formula & space group & case & functional & remark & result \\
\hline
CrRh7 & Fm-3m & - & r2SCAN & - & normalized volume derivative of the magnetic moment, (V/M)(dM/dV) 1.69; K 257 GPa \\
Tl2MoO2F4 & Ama2 & - & r2SCAN & - & hole effective mass along a 1.1 m0; mh* along c 2.4 m0; b-axis hole effective mass 17 m0 \\
TiNb5C4 & C2/m, No. 12 & - & r2SCAN & - & mean imaginary dielectric constant ε₂ due to interband transitions at wavelengths of 800 to 2500 nm 32 \\
SrRhSn & C2/m, No. 12 & - & r2SCAN & - & unscreened free-carrier plasma energy ħω_p 3.05 eV; minimum unscreened plasma energy over polarizations 1.42 eV; lowest volume plasmon energy Ep 11.91 eV; −ε′/ε″ (633 nm) 0.25; total solar absorptance of an opaque surface 46 %; visible light transmittance of a 10 nm film 34 % \\
NaSmCl4 & P-1, No. 2 & - & HSE06 & 4f levels left out & calculated band-gap energy 5.7 eV \\
Mo2Rh3Ir3 & Amm2, No. 38 & - & r2SCAN & - & elastic shear modulus 173 GPa; modulus of elasticity 442 GPa; Poisson's ratio 0.28; density ρ 15.8 g/cm³; K 331 GPa; AU 0.08 \\
La2Pd3P & Fmmm, No. 69 & - & r2SCAN & - & EFG Vzz (P) -3.04 ×10²¹ V/m²; quadrupole asymmetry parameter for phosphorus 0.05 \\
PtTi2Te6 & P-31m, No. 162 & - & r²SCAN+rVV10 & - & reflectance at 450 nm 47 %; reflectance at 550 nm 41 %; reflectance at 633 nm 39 %; reflectance at 650 nm 39 % \\
Fr2RbTaTe4 & I-42m, No. 121 & - & r²SCAN+rVV10 & - & 5p-projected electron count per Te site in the occupied bands 4.8; DOS-weighted average of E − E_VBM over occupied Te 5p states -1.17 eV \\
Ni12SiAs3 & P4/mmm, No. 123 & - & r2SCAN & - & EFG Vzz (Si) -0.60 ×10²¹ V/m²; quadrupole asymmetry parameter for silicon 0.00 \\
InSn4Bi & C2/m, No. 12 & - & r2SCAN & - & unsigned quadrupole coupling constant (QCC) of Bi 137 MHz; highest nuclear quadrupole resonance frequency of bismuth 22.6 MHz \\
TlFeVS3 & P2_1/m, No. 11 & - & r2SCAN & - & 6s-projected electron count per Tl site in the occupied bands 1.9; DOS-weighted average of E − E_VBM over occupied Tl 6s states -5.02 eV; 6p-projected electron count per Tl site in the occupied bands 0.9; 3d-projected electron count per Fe site in the occupied bands 6.4; DOS-weighted average of E − E_VBM over occupied Fe 3d states -3.67 eV; 3d-projected electron count per V site in the occupied bands 3.7 \\
Ac2PbAt2 & R-3m, No. 166 & - & r²SCAN+rVV10 shifted to the HSE06 gap & - & long-wavelength index of refraction 3.30; high-frequency dielectric constant 10.9; index of refraction n for 589 nm light 3.19; Δn(λ → ∞) 0.617; optical birefringence at 589 nm 0.571; direct absorption onset at α = 1 μm⁻¹ 0.87 eV \\
NaPb2NpTe4 & P2/m, No. 10 & - & r²SCAN+rVV10 & - & mean atomic volume 33 Å³ per atom \\
V2MnFe & P4/mmm & - & r2SCAN & - & elastic modulus c11 241 GPa; elastic modulus c12 47.1 GPa; elastic modulus c13 45.9 GPa; elastic modulus c33 238 GPa; elastic modulus c44 96.2 GPa; elastic modulus c66 99.2 GPa \\
Hg2Zn2O2(SeO4)2·H2O & Pbcm & - & r2SCAN & - & average Hg Bader charge 1.09 e; average Zn Bader charge 1.44 e; average H Bader charge 0.65 e; average Se Bader charge 2.99 e; average O Bader charge -1.12 e \\
TiAuGaAl & Pmmm, No. 47 & - & r2SCAN & - & Ti 3d PDOS at EF (states/eV/Ti atom) 1.27; Au 5d PDOS at EF (states/eV/Au atom) 0.18; Ga 4s PDOS at EF (states/eV/Ga atom) 0.032; Ga 4p PDOS at EF (states/eV/Ga atom) 0.16; Al 3p PDOS at EF (states/eV/Al atom) 0.16 \\
MgPt5As & P4/mmm, No. 123 & - & r2SCAN & - & Pt 5d PDOS at EF (states/eV/Pt atom) 0.43; As 4s PDOS at EF (states/eV/As atom) 0.019; As 4p PDOS at EF (states/eV/As atom) 0.14 \\
CaLaY2Sb4 & P2/m, No. 10 & - & r²SCAN+rVV10 & - & real part of the relative permittivity at 633 nm 4.9; dielectric loss factor ε″ at 633 nm wavelength 7.6 \\
Rh2InGa & P4/mmm & - & r2SCAN & - & unscreened free-carrier plasma energy ħω_p 4.89 eV; minimum unscreened plasma energy over polarizations 4.45 eV; lowest volume plasmon energy Ep 17.16 eV; total solar absorptance of an opaque surface 46 %; visible light transmittance of a 10 nm film 30 %; hyperbolic bandwidth 0.00 eV \\
RuTe8Cl2 & C2/c & 99Ru Mössbauer spectrum & r²SCAN+rVV10 & - & Ru isomer shift δ (vs. Ru metal) -0.53 mm/s; Ru quadrupole interaction eQV_zz -0.27 mm/s; EFG Vzz (Ru) -3.52 ×10²¹ V/m²; quadrupole asymmetry parameter for ruthenium 0.31 \\
Cs2K4Zn2O5 & C2/m & - & r2SCAN & - & conduction-band effective mass 0.45 m0 \\
Ba2MgPtO6 & Fm-3m, No. 225 & - & r2SCAN & - & highest nuclear quadrupole resonance frequency of oxygen 2.05 MHz \\
Sc6Mn5Al7 & P6_3/mcm, No. 193 & - & r2SCAN & - & average Sc Bader charge 1.41 e; average Mn Bader charge -1.05 e; average Al Bader charge -0.46 e \\